| compound | symmetry | functional | result |
|---|---|---|---|
| BaIr₂As₂ | I4/mmm | r2SCAN | volume per atom 21.5 Å^3/atom |
| Y₂Mg₃Rh₈Bi₃ | Pm-3m | r2SCAN | largest site-resolved magnetic moment 0.22 Bohr magnetons; net magnetization 0.07 T; absolute spin polarisation at the Fermi level 5 %; E(lowest non-FM order) − E(FM) 1.3 meV per magnetic atom |
| EuRe₄Si₂ | Cmmm | PBE | incompressibility 157 GPa |
| Sr₂Pb₃F₁₀ | R-3m | HSE06 | calculated minimum vertical gap between the valence and conduction bands 6.06 eV |
| LiCoF₆ | R-3 | r2SCAN+U | mass density 3.39 g/cm3; signed distance to the hull of all other phases (positive above) 23 meV/atom |
| NaZnP | P4/nmm | r2SCAN+rVV10 | mass density 3.60 g/cm3; signed distance to the hull of all other phases (positive above) 13 meV/atom; cohesive energy 2.64 eV atom⁻¹ |
| ScZr₂CS₂ | R-3m | r2SCAN | G-modulus 99 GPa; tensile modulus 243 GPa |
| Tl₂Cd₂Pt₃S₆ | R-3m | r2SCAN+rVV10 | volume per atom 22.2 Å^3/atom |